At the r2SCAN+rVV10+SOC level, Pb3SSeTe2Zn [#6] (remark: doubtful) shows a direction-averaged hole mass m_h (harmonic mean) of 0.228 m_0. At the DFT-PBEsol level, Ca2Zn3S5 [R3m] shows a direction-averaged hole mass m_h (harmonic mean) of 0.597 m_0. At the vdW-DF3-opt1 level, Ca2GeO4 [#55] shows a direction-averaged hole mass m_h (harmonic mean) of 1.909 m_0. According to DFT-r2SCAN, F6SrZr [#225] (remark: doubtful) has a direction-averaged hole mass m_h (harmonic mean) of 6.125 m_0. According to MN15-L, AlAuS2 [#166] has a direction-averaged hole mass m_h (harmonic mean) of 0.651 m_0. At the DFT-r2SCAN level, Au2Cs3KP2 [#6] shows a direction-averaged hole mass m_h (harmonic mean) of 1.292 m_0. At the DFT-PBEsol level, Cd5HgS4Te2 [#1] (remark: doubtful: the gap is so narrow that the bands may be inverted) shows a direction-averaged hole mass m_h (harmonic mean) of 0.107 m_0. According to LMBJ, LaLuMgO6Si [#146] (remark: doubtful) has a direction-averaged hole mass m_h (harmonic mean) of 2.027 m_0.